Simulation summary

Q: What does DFT-r2SCAN give for Ag3Co(CN)6 (silver hexacyanocobaltate) in No. 162?
A: The E_f is 0.36 eV atom⁻¹.

Q: What does DFT-r2SCAN give for Ba1 In2 Ni1 in No. 63?
A: The E_f is -0.35 eV atom⁻¹.

Q: What does r²SCAN+rVV10 give for Ac1 Ga1 O3 in No. 160?
A: The E_f is -2.72 eV atom⁻¹.

Task: estimate the r²SCAN+rVV10 result for AuOCl (gold oxychloride) in No. 14.
Answer: E_f -0.27 eV atom⁻¹

Q: What does r²SCAN+rVV10 give for monoclinic indium monoselenide in No. 12?
A: The E_f is -0.64 eV atom⁻¹.
Measurements on InSe (rhombohedral, R3m) find a formation enthalpy of -118 kJ/mol (298 K).

Task: estimate the DFT-r2SCAN result for Au1 K1 Pd3 Sr1 in No. 160.
Answer: E_f -0.49 eV atom⁻¹

Task: estimate the r²SCAN+rVV10 result for Li1 S2 Sn1 in No. 166.
Answer: E_f -0.84 eV atom⁻¹

Q: What does DFT-r2SCAN give for Ni3 Pt3 Ti2 in No. 194?
A: The E_f is -0.69 eV atom⁻¹.

Q: What does DFT-r2SCAN give for Cl1 Li2 N1 Ni1 in No. 123?
A: The E_f is -0.79 eV atom⁻¹.

Q: What does DFT-r2SCAN give for CsSnF3 (cesium tin fluoride) in No. 62?
A: The E_f is -2.70 eV atom⁻¹.

Q: What does DFT-PBEsol give for PtCuInSn in P3m1?
A: The E_f is -0.29 eV atom⁻¹.

Task: estimate the DFT-HSE06 result for Na1 O6 Sc1 Ti2 in No. 26.
Answer: E_f -3.11 eV atom⁻¹